crystal	symmetry	functional	result
double perovskite Sr2SmTaO6	-	r2SCAN	theoretical density 6.89 g/cc; energy above the convex hull of competing phases -21 meV/atom
YMgPt2	Fm-3m	r2SCAN	theoretical density 11.17 g/cc; energy above the convex hull of competing phases 73 meV/atom; crystal binding energy relative to isolated atoms 5.36 eV atom⁻¹; density of states at the Fermi level 0.46 per eV per atom
Sr2Mg2AgP3	P63/mmc	r2SCAN	average volume per atom 23.3 Å³ per atom
tetragonal BaPd2Si2	I4/mmm, No. 139	r2SCAN	theoretical density 6.23 g/cc; energy above the convex hull of competing phases 88 meV/atom; crystal binding energy relative to isolated atoms 4.60 eV atom⁻¹; density of states at the Fermi level 0.48 per eV per atom
orthorhombic LiAuSe	Cmcm, No. 63	r2SCAN	electronic contribution to the dielectric constant 6.46
trigonal Li5Pt3Sb3	P3m1, No. 156	r2SCAN, from the optical spectrum	plasma frequency of the conduction electrons 4.71 eV
monoclinic PbBiO2I	C2/m, No. 12	HSE06	net magnetic moment μ 0.00 μB per atom
orthorhombic LuPdAs	Pnma, No. 62	a learned potential, Reuss's bound at 300 K, on a structure that the potential relaxed and DFT didn't	bulk modulus in the Reuss approximation at 300 K computed with a machine-learned force field 120 GPa
monoclinic SICl2	C2/m, No. 12	r2SCAN+rVV10	heat of formation -0.14 eV atom⁻¹
trigonal PbSnTe4	P-3m1, No. 164	r2SCAN+rVV10, from the optical spectrum	plasma frequency of the conduction electrons 2.46 eV
LaHfSbO6	P312	HSE06	net magnetic moment μ 0.00 μB per atom
tetragonal Ba2Zn3Bi4	P4mm, No. 99	r2SCAN+rVV10	average volume per atom 29.7 Å³ per atom